Calculated properties

We ran r2SCAN+U on MgMn3CrO8 in Cm and found that its magnetic moment is 0.00 μ_B/atom.
When ZnSr<sub>3</sub>Si<sub>2</sub> in #14 is calculated with DFT-r2SCAN, the electron effective mass along b is 1.2 m_0, the electron effective mass in a direction tilted 8 degrees from the a axis is 2.0 m_0 and the effective electron mass at 8° to the ab-plane normal is 4.9 m_0.
We ran r2SCAN+U on NiCdTl<sub>2</sub>F<sub>6</sub> in #225 and found that its mean Bader charge on thallium atoms is 0.89 e, its mean Bader charge on cadmium atoms is 1.50 e, its mean Bader charge on nickel atoms is 1.50 e and its mean Bader charge on fluorine atoms is -0.80 e.
When Sn<sub>2</sub>RuLa<sub>5</sub> in #55 is calculated with DFT-r2SCAN, the Fermi-level density of states is 0.86 per eV per atom.
When AlSbTe3 in P21/m is calculated with r2SCAN+rVV10 (remark: elastically unstable), the theoretical density is 4.98 g/cm^3.
When Ga<sub>4</sub>AgRh<sub>5</sub> in #123 is calculated with DFT-r2SCAN, the imaginary part of the interband dielectric function at 0.5 eV is 43, the imaginary part of the interband dielectric function at 0.75 eV is 28, the imaginary part of the interband dielectric function at 1 eV is 27, the imaginary part of the interband dielectric function at 1.25 eV is 27, the imaginary part of the interband dielectric function at 1.5 eV is 22 and the imaginary part of the interband dielectric function at 2 eV is 16.
When In<sub>2</sub>YSr in #123 is calculated with DFT-r2SCAN, the (ρλ)_max (worst transport axis) is 17.5 ×10⁻¹⁶ Ω m².
We ran DFT-r2SCAN on Mg3RhAu2 in P4/mmm and found that its atomic volume is 16.5 Å^3/atom.
When C14H12CuN6O2S2 in P-1 is calculated with r2SCAN+rVV10, the electron effective mass for density of states calculations is 16 m_0, the N<sub>C</sub> (300 K) is 1.6e+21 cm⁻³, the E(next same-spin CB) − E(lowest CB) is 0.60 eV, the E<sub>CBM</sub>(opposite spin) − E<sub>CBM</sub> is 0.58 eV, the m<sub>h</sub>* is 32 m_0 and the density of states effective mass of holes is 11 m_0.
When U<sub>2</sub>ClF<sub>6</sub> in #12 is calculated with r2SCAN+U, the formation energy from the elements is -3.73 eV atom⁻¹.
When PuIBr in #12 is calculated with r2SCAN+rVV10, the degree of transport spin polarisation is 100 %.
When Pt<sub>15</sub>Pd<sub>4</sub>Ir in #123 is calculated with DFT-r2SCAN, the Ir magnetic moment is 0.30 Bohr magnetons.